First-principles data

At the ωB97M-V/SMD//B3LYP-D4 level, TS2 for Y–O cleavage in Y(OH)<sub>2</sub>(H<sub>2</sub>O)-OY(OH)<sub>2</sub>(H<sub>2</sub>O) (Y<sub>2</sub>O<sub>3</sub> cluster model) by F⁻ in water (3 further explicit waters, etchant at 1 mol/L, a path on which the metal first binds the new group; at this point: Y-O breaks and H transfer) shows an Y-O WBO (bond to leaving group) of 0.16, a net atomic charge of the yttrium centre from intrinsic atomic orbitals of 1.43 e and an IAO-derived partial atomic charge on the O being displaced of -0.76 e.